DFT results

Calculations on Si4CGe3 in Amm2 (+1% uniaxial strain along [010]) with rSCAN yield a calculated electronic band gap of 0.00 eV.

Calculations on TaSi2 (tantalum disilicide) in P6/mmm with PET-OMAD-S (machine-learned potential) yield a heat of formation of -0.06 eV atom⁻¹. Experimentally, TaSi2 (hexagonal, P6222) has a formation enthalpy of -28.5 kcal/mol (298 K).

With PBE, we obtain for the hafnium niobium nitride HfNbN2 in P-6m2 (+1.5% biaxial strain parallel to (0001)) a calculated electronic band gap of 0.00 eV.

With MACE-MPA-0 (machine-learned potential), we obtain for Rh2P (dirhodium phosphide) in Fm-3m (in the unit cell of Rh2As) a bulk elastic modulus of 142 GPa.